Q: What does r²SCAN+rVV10 give for Zr_Ca in CaWO4 (calcium wolframate) (I41/a, no. 88) (25% Zr) (remark: doubtful: the moment doesn't fit the electron count, so bands are partly filled on this k-mesh)?
A: The net spin magnetic moment per cell is 1.259 μB and the largest atomic spin magnetic moment is 0.807 μB.

Task: estimate the r2SCAN meta-GGA result for a neutral Fe-on-Cr antisite in CrRuFeGe (R3m) (32-atom cell) (remark: doubtful: the moment doesn't fit the electron count, so bands are partly filled on this k-mesh).
Answer: net spin magnetic moment per cell 2.869 μB and largest atomic spin magnetic moment 3.022 μB

Task: estimate the r2SCAN meta-GGA result for V_Cd^{0} (site 3 of 3) in Cd5 S3 Se2 (C2, no. 5) (30-atom cell) (remark: doubtful: the moment doesn't fit the electron count, so bands are partly filled on this k-mesh).
Answer: net spin magnetic moment per cell 1.763 μB and largest atomic spin magnetic moment 0.336 μB

Task: estimate the r²SCAN+D3(BJ) result for Sn_Ga in Ga1 In3 Se3 Te1 (R3m, no. 160) (1 in 4) (remark: doubtful: the moment doesn't fit the electron count, so bands are partly filled on this k-mesh).
Answer: net spin magnetic moment per cell 0.703 μB and largest atomic spin magnetic moment 0.129 μB

Q: What does HLE16 give for Mn_Ca^{0} in a sheet of Ca2 I6 Mn1 (36-atom cell)?
A: The net spin magnetic moment per cell is 25 μB and the largest atomic spin magnetic moment is 4.621 μB.

Task: estimate the DFT (PBEsol) result for N_O (site 2 of 3) in As2 Ba1 Hf1 O8 (C2/m, no. 12) (1 in 24).
Answer: net spin magnetic moment per cell 1 μB

Task: estimate the r2SCAN meta-GGA result for F substituting for O (next to 1 Ge and 2 Ti) in TiGeO4 (Pmmm) (1 in 24).
Answer: net spin magnetic moment per cell 1 μB and largest atomic spin magnetic moment 0.396 μB

Q: What does DFT (PBEsol) give for Au_Pt in H5 K3 Pt1 (P4/mbm, no. 127) (1 in 4)?
A: The net spin magnetic moment per cell is 1 μB and the largest atomic spin magnetic moment is 0.084 μB.

Q: What does r²SCAN+rVV10 give for Ge_Te in wurtzite magnesium telluride (1 in 18)?
A: The net spin magnetic moment per cell is 2 μB and the largest atomic spin magnetic moment is 0.696 μB.

Q: What does r2SCAN meta-GGA give for P_O in zircon-type gadolinium orthovanadate (1 in 24)?
A: The net spin magnetic moment per cell is 43 μB and the largest atomic spin magnetic moment is 6.937 μB.

Q: What does DFT (PBEsol) give for F_i^{0} in Cs1 F6 H1 Pt1 (C2, no. 5) (36-atom cell)?
A: The net spin magnetic moment per cell is 1 μB and the largest atomic spin magnetic moment is 0.213 μB.

Q: What does TPSS give for Mg_Pb in pyrite-type plumbic oxide (12.5% Mg)?
A: The net spin magnetic moment per cell is 2.031 μB and the largest atomic spin magnetic moment is 0.230 μB.